First-principles data

crystal	space group	case	theory	remark	Huang Rhys factor (charge +1, from the geometry of charge 0)	effective phonon energy (charge +1, along the +1/0 configuration coordinate) [meV]	effective phonon energy (charge 0, along the +1/0 configuration coordinate) [meV]	emission width at 0 K (hole capture at charge 0) [eV]
quartz (silicon(IV) oxide)	P3221	substitutional Hf on the Si site adjacent to substitutional F on the O site, net spin 0 μB at charge +1 and 1 μB at charge 0, in a metastable form at charge +1	DFT-r2SCAN	it has rearranged away from the named sites; one charge is never the lowest (negative U); one vibration describes it poorly; such values missed their lab check	100	33	30	0.67